Calculated properties

| formula | symmetry | method | computed band gap [eV] | lab value |
|---|---|---|---|---|
| LiInTe2 | Pmc21, orthorhombic | r2SCAN+rVV10 | 1.4 | LiInTe2 (tetragonal, I-42d): band gap = 1.5 eV (direct) |
| Be10Si3O16 | P-4, tetragonal | HSE06 hybrid DFT | 8.3 | - |